Q: What does r²SCAN+rVV10 give for a surface Al atom (bonded to 5 O; 1.5 Å below the adsorbate-free surface's top heavy atom) beside reacted SiMe3(OMe) (split into C3H9OSi (on Al and O) and CH3 (on Al)) on pristine (0001) facet of α-phase Al2O3 (coverage 0.73 per nm²) (remark: other products may be lower)?
A: The length of the shortest aluminum–oxygen bond is 1.81 angstrom and the longest Al–O bond length is 1.88 angstrom.